Simulation summary

According to PBE, CdHgZn$_2$S$_4$ [P3m1, trigonal] (under biaxial strain of +2.4% in the (0001) plane, other dimensions fixed) has a strain energy of 9.946 meV/atom and a half-trace of the in-plane stress tensor (compression negative) of 2.812 GPa.
At the r2SCAN level, Pd$_8$PI [P$\bar{4}$, tetragonal] shows a density of electronic states g(E) within roughly 0.2 eV on either side of the Fermi level of 0.456 states/eV per atom.
According to r2SCAN+rVV10, Ti$_3$IrSi$_4$ [Pm, monoclinic] (remark: doubtful: it includes the strain energy of another functional's geometry) has a formation energy per atom of -0.67 eV/atom.
At the GW (G₀W₀@PBE) level, MoSTe [P6$_3$mc, hexagonal] shows a computed minimum direct band gap of 1.663 eV.
According to PBEsol, PtAgCu$_3$ [R3m, rhombohedral] has a density of electronic states g(E) within roughly 0.2 eV on either side of the Fermi level of 0.338 states/eV per atom.
At the PBE level, beta-Si3N4 [P63/m] (+4.5% uniaxial strain along [11-20], other dimensions held) shows a σ$_{uniaxial}$ (tensile > 0) of 17.29 GPa.
At the PBE level, Ga$_4$NAs$_3$ [Cmmm, orthorhombic] (at a pressure of 8 GPa) shows a volume per atom of 15.9 Å³ per atom.
According to PBE+D3(BJ), LiYPCl [R3m] has a volume per atom of 21.2 Å³ per atom.
At the PET-OMat-S (machine-learned potential) level, IrRu$_2$Ni [P$\bar{6}$m2, hexagonal] shows a bulk elastic modulus of 276 GPa.
At the PBEsol level, CoTiNiAl [Pmmm, orthorhombic] (at the lattice parameters of CoPtNiAl) shows a magnetization M of 0.00 μB per atom.
According to PBE, CsLaNF [R3m, rhombohedral] (+3% axial strain in the [11$\bar{2}$0] direction) has a c of 21.40 angstrom, a crystallographic density D$_x$ of 5.415 g cm⁻³, an average nearest-neighbor distance ⟨d$_{NN}$⟩ of 2.653 angstrom, a distance from lanthanum to the closest atom in its first coordination shell of 2.395 angstrom, a longest La bond length in the first coordination shell of 2.427 angstrom and a strain averaged over the two transverse directions of -0.829 %.
At the PBEsol level, Co$_8$Sb$_3$As [P4mm, tetragonal] shows a magnetization M of 0.43 μB per atom.
At the PBEsol level, HScO2 [Pa-3] shows a computed minimum direct band gap of 4.064 eV.
According to PBE, LiBiGe$_2$O$_6$ [P4/mmm, tetragonal] (at a pressure of 6 GPa) has a computed minimum direct band gap of 2.105 eV.
According to LDA, wurtzite GaAs [P6$_3$mc, hexagonal] has a bulk elastic modulus of 74 GPa. When GaAs (cubic, F-43m) is measured, the bulk modulus is 75 GPa.
According to EAM (force field), TiPtAl$_2$ [Fm$\bar{3}$m, cubic] (+1% uniaxial deformation along [110], cell otherwise fixed) has a strain energy of 0.725 meV/atom and a σ$_{uniaxial}$ (tensile > 0) of 1.405 GPa.